First-principles data

With MACE-MPA-0 (machine-learned potential), we obtain for CdZnGe2O6 (R3) a volume per atom of 11.1 Å^3/atom.

Calculations on LiZnPTe2Se2 (C2) with rev-vdW-DF2 yield a volume per atom of 28.1 Å^3/atom.